Computed values

PBE0-D3(BJ)/SMD//B3LYP-D4 run on cleavage of the Al-O bond in Al(OH)2(H2O)-OSi(OH)3 (a model cluster for Al silicate) by aqueous HBr, 3 additional explicit water molecules, 1 M preassociated etchant, incoming ligand binds to the metal first (remark: this method missed its lab check; the change with temperature is unreliable; the metal has fewer neighbors than in many solids, so may react far more easily than its film; the metal may hold too few waters; ωB97M-V's barriers on metals are below measured ones; forms with a further bridge, which can be much lower, were left out) finished: log10 of the per-bond transition state theory rate in s⁻¹ at 80 °C with 1 M preformed etchant complex = 4.5
r2SCAN+rVV10 run on arsenic-substituted Al0.75Sc0.25N in the layered hexagonal structure held planar, with 2.08% of anion sites occupied by As, fully relaxed, single Al36Sc12N47As SQS finished: effective coordination number of As = 5.0, average length of bonds to As = 2.309 Å